DFT results

## Rh5Cr (#65)
r²SCAN results
maximum magnetic moment on an individual atom: 2.60 μ_B
magnetization: 0.13 T
absolute DOS spin polarization at E_F: 25 %
energetic preference for ferromagnetism over the lowest-lying alternative ordering: 64 meV per magnetic atom

## RuSrBaO4 (#107)
r²SCAN results
volume per atom: 14.5 Å³ per atom

## LaZrIr (P4/nmm)
r²SCAN results
calculated electronic band gap: 0.00 eV

## Sr4Ti3O10 (I4/mmm), interstitial Si
a hydrogen-like model (on r²SCAN's band mass) results
remark: a hydrogen-like estimate
donor depth below E_c: 0.00 eV
deepest defect energy level (above the VBM or below the CBM, whichever is closer): 0.02 eV

## Sn7ZrBa16S32 (#1)
r²SCAN+rVV10 results
E_form: -1.76 eV atom⁻¹

## Ir3Si2 (#164), dilute V solute
GGA-PBEsol results
enthalpy of solution of V: -0.48 eV
solution energy of V at the solubility limit: 1.09 eV
change in crystal volume on incorporating a single vanadium impurity: 1.9 Å3

## MgIn2SnAs4 (I-42m), interstitial Cl
the study of a defect (r²SCAN+rVV10, against HSE06's band edges) results
mid-gap defect formation energy in the most favourable chemical-potential limit: 2.64 eV
interstitial E_f at E_F = E_g/2 (elemental chemical potential): 0.00 eV

## NiCu3 (Pm-3m), interstitial H
r²SCAN results
binding energy for single-H insertion: 0.04 eV
effective volume of one added hydrogen atom: 2.6 Å3
change in total cell magnetisation on addition of one hydrogen atom: 0.00 μ_B

## SnNiO3 (#161)
r²SCAN+U results
maximum magnetic moment on an individual atom: 1.68 μ_B
magnetization: 0.00 T
energetic preference for ferromagnetism over the lowest-lying alternative ordering: -17 meV per magnetic atom

## Ba2Si (#62)
r²SCAN results
calculated E_g (direct): 0.15 eV

## CdMgS2(100) slab (#115)
r²SCAN results
surface energy: 0.57 J m-2

## Ni5PrB2 (#123)
r²SCAN results
ρ: 7.27 g/cm3
energy above the convex hull of competing phases: 276 meV per atom
D(E_F): 0.51 per eV per atom

## BaRbPS4 (#62)
HSE results
calculated E_g (direct): 3.55 eV
bandgap calculated with spin–orbit coupling (SOC): 3.54 eV
ρ: 3.10 g/cm3
energy above the convex hull of competing phases: -37 meV per atom

## Cu3AsTe4 (#121)
r²SCAN+rVV10 results
G: 22 GPa
Young's modulus: 59 GPa

## BiErCl6 (#5)
HSE06+D3 results
E_form: -1.83 eV atom⁻¹

## Zn2HgMgS4 (#121), interstitial Al (Al_i)
the study of a defect (r²SCAN, against HSE06's band edges) results
mid-gap defect formation energy in the most favourable chemical-potential limit: 2.69 eV
interstitial E_f at E_F = E_g/2 (elemental chemical potential): 0.18 eV